## elementary step *SiCl → *Cl + *Si on Mo(111)
optB88-vdW//rev-vdW-DF2 results
remark: the same calculation in rev-vdW-DF2 missed its lab check; no saddle was found on the path
energy of the proposed path's top above the adsorbed reactant: 0.00 eV